DFT results

With PET-OMat-S+D3(BJ) (machine-learned potential), we obtain for chlorine substituting for sulfur (ClS) (site 1 of 3) in ordered MoS1.5Se0.5 (P-3m1, trigonal) (substituted fraction x = 1/18) an energy of substitution of 0.45 eV.
Calculations on vanadium substituting for molybdenum in TiMoAl6 (C2/m, monoclinic) (substituted fraction x = 1/6) with DFT-PBE (remark: doubtful: it includes the strain energy of another functional's geometry) yield an energy of substitution of 0.08 eV.
With PW91, we obtain for aluminum substituting for silicon (AlSi) (site 1 of 2) in ordered Si0.75Ge0.25O2 (C2, monoclinic) (substituted fraction x = 1/12) (remark: doubtful: it includes the strain energy of another functional's geometry) an energy of substitution of 2.31 eV.
With PBE+D3, we obtain for lead substituting for aluminum (PbAl) (next to 3 As and 1 P) in ordered AlP0.5As0.5 (R3m, rhombohedral) (biaxially strained by +0.5% in the (0001) plane ({111} in cubic notation), substituted fraction 1/14) an energy of substitution of 2.38 eV.
Calculations on arsenic substituting for silicon (AsSi) (site 5 of 6) in ordered Hf0.25Zr0.25Ti0.5Si2 (Cm, monoclinic) (substituted fraction x = 1/16) with DFT (LDA) (remark: doubtful: it includes the strain energy of another functional's geometry) yield an energy of substitution of 0.71 eV.
Calculations on aluminum substituting for silicon (AlSi) (next to 6 Co and 3 Pd) in CoPdSi (P-62m, hexagonal) (substituted fraction x = 1/9) with PET-OMat-S (machine-learned potential) yield an energy of substitution of 0.81 eV.
Calculations on hafnium substituting for zirconium (HfZr) in B1 ZrC (substituted fraction x = 1/16) with revPBE (remark: doubtful: it includes the strain energy of another functional's geometry) yield an energy of substitution of -0.15 eV.
Calculations on tin substituting for indium (SnIn) in InHF2 (P4/mmm, tetragonal) (substituted fraction x = 1/8) with DFT-PBE (remark: doubtful) yield an energy of substitution of 0.17 eV.
With DFT-PBE, we obtain for hafnium substituting for zirconium (HfZr) in Zr2HCl (P-4m2, tetragonal) (substituted fraction x = 1/16) an energy of substitution of 0.34 eV.
Calculations on carbon substituting for nitrogen (CN) (next to 1 In, 3 Sc and 2 Y) in YSc2InN4 (I-4m2, tetragonal) (substituted fraction x = 1/16) with DFT-r2SCAN yield an energy of substitution of 3.92 eV.
With DFT-PBE, we obtain for arsenic substituting for phosphorus (AsP) (9-fold site) in MgRh6P4 (P-6m2, hexagonal) (substituted fraction x = 1/12) (remark: doubtful: it includes the strain energy of another functional's geometry) an energy of substitution of 0.97 eV.
With DFT-r2SCAN, we obtain for bismuth substituting for tin (BiSn) (next to 2 Au and 4 Cu) in AuCu3Sn4 (P2/m, monoclinic) (substituted fraction x = 1/16) (remark: doubtful: it includes the strain energy of another functional's geometry) an energy of substitution of 0.38 eV.
Calculations on lanthanum substituting for potassium (LaK) in KAu4Sn2 (I4/mcm, tetragonal) (substituted fraction x = 1/4) with r2SCAN+rVV10 (remark: doubtful: it includes the strain energy of another functional's geometry) yield an energy of substitution of -1.01 eV.
With SevenNet-l3i5 (machine-learned potential), we obtain for As substituting for Ge in GeSi7 (Amm2) (1 in 4) an energy of substitution of 0.44 eV.
With DFT (LDA), we obtain for antimony substituting for bismuth (SbBi) (site 1 of 3) in nevskite (BiSe) (P-3m1, trigonal) (substituted fraction x = 1/18) (remark: doubtful: it includes the strain energy of another functional's geometry) an energy of substitution of 0.02 eV.
Calculations on carbon substituting for nitrogen (CN) (next to 4 Sc and 2 Y) in Y2Sc3N5 (Immm, orthorhombic) (substituted fraction x = 1/15) with DFT-PBEsol yield an energy of substitution of 4.20 eV.
Calculations on silver substituting for indium (AgIn) (next to 9 Ta) in Ta6In5 (P6_3/mmc, hexagonal) (substituted fraction x = 1/20) with PET-OMAD-S (machine-learned potential) yield an energy of substitution of 0.81 eV.
With DFT (LDA), we obtain for indium substituting for cadmium (InCd) (site 1 of 2) in ordered Mg0.25Cd0.25Zn0.5O (Pm, monoclinic) (substituted fraction x = 1/4) an energy of substitution of -0.66 eV.
Calculations on silicon substituting for tin (SiSn) in rutile SnO2 (P4_2/mnm, tetragonal) (substituted fraction x = 1/8) with DFT-PBEsol (remark: doubtful) yield an energy of substitution of -1.97 eV.
Calculations on B substituting for Si (site 2 of 2) in 4H-SiC (P63mc) (1 in 16) with PBE+D3 (remark: doubtful: it includes the strain energy of another functional's geometry) yield an energy of substitution of 2.42 eV.
With SevenNet-l3i5 (machine-learned potential), we obtain for bismuth substituting for cadmium (BiCd) (site 3 of 6) in Cd6S5Se (P3m1, trigonal) (substituted fraction x = 1/18) an energy of substitution of 1.17 eV.
With DFT-PBE, we obtain for copper substituting for zinc (CuZn) (site 3 of 3) in ordered Cd0.5Zn0.5S0.5Se0.5 (P3m1, trigonal) (substituted fraction x = 1/9) (remark: doubtful: it includes the strain energy of another functional's geometry) an energy of substitution of 1.80 eV.
Calculations on bismuth substituting for tungsten (BiW) in NbWO4 (P-6m2, hexagonal) (+1.5% (0001) epitaxial strain, dopant fraction 1/4) with PBE+D3(BJ) yield an energy of substitution of 6.05 eV.
With DFT-r2SCAN, we obtain for Li substituting for Zn in Mg3Zn2CdO6 (P31m) (1 in 6) an energy of substitution of 1.20 eV.
With MACE-MPA-0 (machine-learned potential), we obtain for manganese substituting for nickel (MnNi) (site 2 of 2) in CoNi3Si8 (Pmmm, orthorhombic) (substituted fraction x = 1/6) an energy of substitution of 0.38 eV.
Calculations on phosphorus substituting for carbon (PC) (next to 2 Mo, 3 Ta and 1 W) in ordered TaW0.5Mo0.5C2 (C2, monoclinic) (substituted fraction x = 1/12) with DFT-PBEsol yield an energy of substitution of -0.09 eV.
Calculations on Au substituting for Ni (16-fold site) in HfNi5 (F-43m) (1 in 20) with DFT-PBE (remark: doubtful: it includes the strain energy of another functional's geometry) yield an energy of substitution of -0.54 eV.
Calculations on Se substituting for Sb (next to 1 Ga and 3 In) in In2GaAsSb2 (P3m1) (1 in 12) with DFT-PBE (remark: doubtful: it includes the strain energy of another functional's geometry) yield an energy of substitution of -0.66 eV.
With SevenNet-0 (machine-learned potential), we obtain for gallium substituting for nickel (GaNi) (next to 8 Fe and 4 Pt) in Fe4CoPtNi2 (P4/mmm, tetragonal) (substituted fraction x = 1/8) an energy of substitution of -0.59 eV.
Calculations on germanium substituting for phosphorus (GeP) in Al2NP (P3m1, trigonal) (substituted fraction x = 1/9) with SCAN (remark: doubtful: it includes the strain energy of another functional's geometry) yield an energy of substitution of 2.55 eV.
With DFT-PBEsol, we obtain for antimony substituting for silicon (SbSi) in YFe2Si2 (I4/mmm, tetragonal) (substituted fraction x = 1/10) an energy of substitution of 1.29 eV.
Calculations on antimony substituting for tellurium (SbTe) in a sheet of InTe (substituted fraction x = 1/18) with DFT-PBE yield an energy of substitution of 1.39 eV.